First-principles data

| Formula | System | Theory | Remark | Result |
|---|---|---|---|---|
| tetragonal (P42/nmc) Hf0.5Zr0.5O2 with Fe on 18.8% of the cation sites and compensating vacancies on 4.69% of the O sites | stress-free, one quasi-random Hf13Zr13Fe6O61 cell | r2SCAN+rVV10 | the tetragonal cell is distorted, and is tetragonal only on average | mean Fe charge state from Bader partitioning, positive for electron loss 1.86 e; mean Hf charge state from Bader partitioning, positive for electron loss 2.73 e; mean Zr charge state from Bader partitioning, positive for electron loss 2.68 e; mean O charge state from Bader partitioning, positive for electron loss -1.34 e |
| antipolar orthorhombic (Pbca) HfO2 doped with 12.5 cat.% Fe, charge-compensated by oxygen vacancies on 3.12% of the O sites | stress-free, one quasi-random Hf28Fe4O62 cell | r2SCAN+rVV10 | an electronic state is unsure | mean Fe charge state from Bader partitioning, positive for electron loss 1.85 e; mean Hf charge state from Bader partitioning, positive for electron loss 2.72 e; mean O charge state from Bader partitioning, positive for electron loss -1.35 e |
| non-polar orthorhombic (Pbcn) HfO2 with Fe on 6.25% of the cation sites and compensating vacancies on 1.56% of the O sites | stress-free, one quasi-random Hf30Fe2O63 cell | r2SCAN+rVV10 | - | mean Fe charge state from Bader partitioning, positive for electron loss 1.88 e; mean Hf charge state from Bader partitioning, positive for electron loss 2.73 e; mean O charge state from Bader partitioning, positive for electron loss -1.36 e |